{"compound": "YPd4Au5", "space_group": "C2/m", "method": "r2SCAN", "volume [Å³/atom]": 17.3}
{"compound": "Al2GeO", "space_group": "I-42d", "method": "r2SCAN", "volume [Å³/atom]": 15.7}
{"compound": "BaRhIrO6", "space_group": "P312", "method": "r2SCAN", "volume [Å³/atom]": 14.9}
{"compound": "Y2RuIr3P4", "space_group": "P-4m2", "method": "r2SCAN", "volume [Å³/atom]": 16.0}